First-principles data

PBEsol0 run on ordered RbAl0.75In0.25BiH (P3m1) (remark: doubtful: it includes the strain energy of another functional's geometry) finished: mixing enthalpy with respect to P3m1 RbInBiH and P3m1 RbAlBiH = 1.414 meV per atom
HSEsol run on Li3LaAs2, (10-10) film, about 11 Å thick, with Na for the outermost Li finished: valence band maximum below the vacuum level = 3.23 eV
DFT (LDA) run on In2SbSe(110) surface (P4/mmm), t_film = 5.9 Å finished: near-Fermi-level density of states (DOS, window half-width ≈ 0.2 eV) = 0.335 states/eV per atom
DFT-r2SCAN run on TaNb2Mn3 (P4/mmm), (110) surface, 6.4 Å film finished: mean nearest-neighbour distance = 2.618 Å, film thickness (nucleus to nucleus) = 4.730 Å, minimum nearest-neighbour distance = 2.589 Å
BEEF-vdW run on OsPbO3 (I41/amd), V(Pb)^0, 40 atoms per supercell, pure elements as reference (remark: doubtful: it includes the strain energy of another functional's geometry) finished: energy of formation = 0.72 eV
DFT-PBEsol run on WRuNi2 (I4/mmm), (100) surface, 5.4 Å film finished: WF = 4.73 eV
SevenNet-0 (machine-learned potential) run on AuNbHf (P4/nmm) (remark: without LO-TO splitting) finished: highest phonon wavenumber at q = 0 (without LO–TO splitting) = 149 cm⁻¹
DFT-r2SCAN run on WCo3, (100) film, about 8 Å thick ({0001} on the underlying hexagonal axes), with Cu for the outermost Co finished: WF = 5.10 eV